- Ti4C3N in R-3m, #166, +1.2% (0001) biaxial strain: PBEsol N(E) within ~0.2 eV of EF 0.201 states/eV per atom, energy relative to the unstrained structure 5.108 meV/atom, ⟨σ∥⟩ (tension positive) 7.048 GPa